DFT results

- tetragonal PbClF (001) on top of cubic Cu₃TaSe₄ (100): r2SCAN+rVV10 closest atomic contact across the interface 2.36 Å
- Fm-3m Pb(111) on F-43m BAs(111)B, fit 2: r2SCAN+rVV10 closest atomic contact across the interface 2.83 Å